- amorphous SiO2 with 4.1 OH per nm², reaction O-H* + Ru(EtCp)2 → O-Ru(EtCp)* + EtCpH (Ru(EtCp)2 = bis(ethylcyclopentadienyl)ruthenium) at a full inhibitor layer of 2,2,6,6-tetramethyl-3,5-heptanedione (enol) (bound by Hthd + OH* → C11H19O2* + H2O; 1.4 per nm²), less one molecule per cell,, 1.45 nm² cell, gas at 10 Pa: transition-state theory on r2SCAN+rVV10 (remark: not checked against measurements; one patch of a glass that a learned potential made; the slab has a lower form; with estimated vibrations) Arrhenius activation energy of the reaction from the adsorbed state at 250 °C 1.51 eV, base-10 logarithm of the Arrhenius A factor for reaction from the adsorbed precursor state in s⁻¹ at 250 °C 13.2, log k (base 10, k in s⁻¹) for the surface reaction from the adsorbed state at 250 °C -1.3, log10 kr (reverse reaction, kr in s⁻¹) at 250 °C 4.5, Ea for desorption of the gaseous product (Arrhenius, 250 °C) 2.07 eV, log10 A (s⁻¹) for desorption of the gaseous product at 250 °C 15.6
- amorphous Si3N4 surface with 4.3 NH2 nm⁻² and 4.3 NH nm⁻², reaction N-H* + Ru(cymene)(chd) → N-Ru(cymene)(chd·H)* (Ru(cymene)(chd) = (1,3-cyclohexadiene)(p-cymene)ruthenium) at a full inhibitor layer of acetic acid (bound by AcOH + NH2* → C2H3O2* + NH3; 4.3 per nm²), less one molecule per cell,, 1.16 nm² cell, gas at 10 Pa: transition-state theory on rev-vdW-DF2//r2SCAN+rVV10 (remark: not checked against measurements; a spectator ligand has slipped on or left its metal; an unconfirmed saddle; its edge-sharing tetrahedra may be unusually reactive; one patch of a glass that a learned potential made; the slab has a lower form; with estimated vibrations) Arrhenius activation energy of the reaction from the adsorbed state at 250 °C 2.22 eV, log k (base 10, k in s⁻¹) for the surface reaction from the adsorbed state at 250 °C -7.1, log10 kr (reverse reaction, kr in s⁻¹) at 250 °C 5.7, base-10 logarithm of the per-site forward rate in s⁻¹ at 250 °C, assuming no reverse reaction -14.6
- a-HfO2 with a surface OH coverage of 6.7 per nm², reaction C4H4N* + H2O → pyrrole + OH* at a full inhibitor layer of pyrrole (bound by pyrrole + OH* → C4H4N* + H2O; 3.3 per nm²), 1.19 nm² cell, gas at 10 Pa: transition-state theory on HSE06-D3(BJ)//r2SCAN+rVV10 (remark: r2SCAN+rVV10 missed its lab check on layers' densities and losses; a higher saddle may lie on the way; one patch of a glass that a learned potential made) Arrhenius activation energy of the reaction from the adsorbed state at 250 °C 0.49 eV, log k (base 10, k in s⁻¹) for the surface reaction from the adsorbed state at 250 °C 7.3, log10 kr (reverse reaction, kr in s⁻¹) at 250 °C 4.5, log10 of the reaction probability at 250 °C -0.7
- bare ruthenium(0001), reaction [C2H3O2]* + Ru(tmm)(CO)3 → [C2H3O2]Ru(tmm)(CO)2* + CO (Ru(tmm)(CO)3 = tricarbonyl(trimethylenemethane)ruthenium) at a full inhibitor layer of acetic acid (bound by AcOH → C2H3O2* + ½ H2; 7.6 per nm²), 1.57 nm² cell, gas at 10 Pa: transition-state theory on r2SCAN+rVV10 (remark: not checked against measurements; an unconfirmed saddle; with estimated vibrations) Arrhenius activation energy of the reaction from the adsorbed state at 250 °C 2.29 eV, base-10 logarithm of the Arrhenius A factor for reaction from the adsorbed precursor state in s⁻¹ at 250 °C 12.5, log k (base 10, k in s⁻¹) for the surface reaction from the adsorbed state at 250 °C -9.6, log10 kr (reverse reaction, kr in s⁻¹) at 250 °C 7.0, log10 of the reaction probability at 250 °C -24.5
- bare copper(110), reaction [C4H9S]* + Hf(NMe2)4 → NMe2* + [C4H9S]Hf(NMe2)3 (Hf(NMe2)4 = tetrakis(dimethylamido)hafnium) at a full inhibitor layer of butanethiol (bound by BuSH → C4H9S* + ½ H2; 5.6 per nm²), 1.08 nm² cell, gas at 10 Pa: transition-state theory on rev-vdW-DF2//r2SCAN+rVV10 (remark: not checked against measurements; a structure isn't fully relaxed; a surface atom is drawn up, over an unknown barrier; an inhibitor lifts off the surface, over an unknown barrier; from a constrained structure, not a true saddle; includes a rearrangement of the surface; the top may be a constrained point on the way into the layer; with estimated vibrations) Arrhenius activation energy of the reaction from the adsorbed state at 250 °C 2.48 eV, log k (base 10, k in s⁻¹) for the surface reaction from the adsorbed state at 250 °C -14.0, log10 of the reaction probability at 250 °C -29.7
- bare tungsten(110), reaction HfCl4 → HfCl3* + Cl* at a full inhibitor layer of butylphosphonic acid (bound by BuPO3H2 → PC4H10O3* + ½ H2; 5.4 per nm²), 1.48 nm² cell, gas at 10 Pa: transition-state theory on rev-vdW-DF2//r2SCAN+rVV10 (remark: not checked against measurements; from a constrained structure, not a true saddle; the inhibitors move aside, over an unknown barrier; the top may be a constrained point on the way into the layer; with estimated vibrations) Arrhenius activation energy of the reaction from the adsorbed state at 250 °C 1.98 eV, log k (base 10, k in s⁻¹) for the surface reaction from the adsorbed state at 250 °C -7.0, base-10 logarithm of the per-site forward rate in s⁻¹ at 250 °C, assuming no reverse reaction -16.6
- O-terminated TiN(111) with 1 ML O on the sites of the next N layer and H on 1/3 of the O atoms, reaction O-H* + Ru(EtCp)2 → O-Ru(EtCp)* + EtCpH (Ru(EtCp)2 = bis(ethylcyclopentadienyl)ruthenium) at a full inhibitor layer of trimethoxy(propyl)silane (bound by Si(nPr)(OMe)3 + H* → SiC5H13O2* + CH4O; 1.8 per nm²), 1.62 nm² cell, gas at 10 Pa: transition-state theory on rev-vdW-DF2//r2SCAN+rVV10 (remark: not checked against measurements; an unconfirmed saddle; with estimated vibrations) Arrhenius activation energy of the reaction from the adsorbed state at 250 °C 2.79 eV, log k (base 10, k in s⁻¹) for the surface reaction from the adsorbed state at 250 °C -13.3, log10 of the reaction probability at 250 °C -26.0
- a-Al2O3 with a surface OH coverage of 7.2 per nm², reaction O-H* + MoCl5 → O-MoCl4* + HCl at a full inhibitor layer of trichloro(propyl)silane (bound by Si(nPr)Cl3 + H* → SiC3H7Cl2* + HCl; 2.7 per nm²), less one molecule per cell,, 1.11 nm² cell, gas at 10 Pa: transition-state theory on r2SCAN+rVV10 (remark: not checked against measurements; one patch of a glass that a learned potential made; the slab has a lower form; with estimated vibrations) Arrhenius activation energy of the reaction from the adsorbed state at 400 °C 1.09 eV, base-10 logarithm of the Arrhenius A factor for reaction from the adsorbed precursor state in s⁻¹ at 400 °C 13.2, log k (base 10, k in s⁻¹) for the surface reaction from the adsorbed state at 400 °C 5.0, log10 kr (reverse reaction, kr in s⁻¹) at 400 °C 9.2, log10 of the reaction probability at 400 °C -3.1